DFT results

## monoclinic hafnium oxide (P21/c), pair made of barium substituting for hafnium and tantalum substituting for hafnium (Ba_Hf–Ta_Hf), charge 0, spin 1/2, about C1 symmetry, nucleus: Hf with 7 O at 1.97 to 2.45 Å, 2.27 Å from the atom with the most spin
HSE06 results
remark: this charge is never the stable one; the isotropic part lacks core polarization
A_iso(¹⁷⁷Hf): -21.5 MHz
¹⁷⁷Hf dipolar HFC A_dip (A∥ = A_iso + 2A_dip): -0.59 MHz